ωB97M-V/SMD//B3LYP-D4 run on TS1 for Sn–O cleavage by HF in the SnO cluster model Sn(OH)-OSnOH in aqueous solution, 3 further explicit waters, etchant at 1 mol/L, a path on which the metal first binds the new group; at this point: Sn-F forms finished: Sn-O Wiberg bond order (bond to the leaving group) = 0.47, intrinsic atomic orbital charge on the central Sn = 1.16 e, intrinsic atomic orbital charge on the leaving O = -0.87 e, Sn-F Wiberg bond order (forming bond) = 0.12